Computed values

trigonal silver fulminate (AgNCO) [No. 148]; r2SCAN+D3(BJ) (remark: doubtful); hole mass (harmonic mean over directions): 2.723 m_e
tetragonal Au$_2$NiSn [No. 123]; AM05+SOC; calculated band gap: 0.00 eV
tetragonal Tl$_2$NbO$_3$F [No. 107]; SCAN+rVV10; calculated smallest direct gap: 2.945 eV
rhombohedral MgCoNi$_3$O$_8$ [No. 166], +3% isotropic strain within the (11$\bar{2}$0) plane; hybrid DFT (HSE06) (remark: doubtful: the cells may differ in a second way, such as a distortion that only some of them made, so their differences needn't come from the stated change); density of states within about 0.4 eV of the Fermi level: 0.370 states/eV per atom; energy relative to the unstrained cell: 11.17 meV/atom